Simulation summary

A neutral Ga antisite on the Ag site (Ga_{Ag}) in intermetallic BaAgGa₃ (I4mm, No. 107) (25 atoms per supercell) was studied in DFT (LDA), where its DOS near E_F (about ±0.4 eV) equals 0.418 states/eV per atom.